Simulation summary

Within r2SCAN, interfacial Y at coincident Mo(001)/TiN(001) (solute at the most open of the Mo sites, 0.79 nm² of interface per solute, matching 8:9 surface unit cells, rotated 45°, TiN at -0.7% and -0.7% strain) (remark: not checked against measurements; an idealized interface, with no sites tried inside the TiN) is found to have a segregation energy from a substitutional site in bulk Mo (negative if bound) of -2.63 eV.